Calculated properties

Calculations on the recoil ejection of TiO from the surface of TiN (100) (bare starting surface, added oxygen coverage 1.4 nm⁻²) (kick along the outward normal to the group TiO as a whole, which has 5 Ti-N bonds to the surface and whose Ti lies 1.66 Å below the highest atom, 0.71 nm² cell at 0 K, one trajectory after a recoil of 7.891 eV) with r2SCAN molecular dynamics yield a magnetisation integrated within the TiO group's atomic spheres at t = 10.48 fs of 0.00 μ_B, a magnetisation integrated within the TiO group's atomic spheres at t = 22.87 fs of 0.52 μ_B, a magnetisation integrated within the TiO group's atomic spheres at t = 38.42 fs of 0.80 μ_B, a magnetisation integrated within the TiO group's atomic spheres at t = 58.07 fs of 1.00 μ_B, a magnetisation integrated within the TiO group's atomic spheres at t = 86.14 fs of 1.10 μ_B and a magnetisation integrated within the TiO group's atomic spheres at t = 119.82 fs of 1.13 μ_B.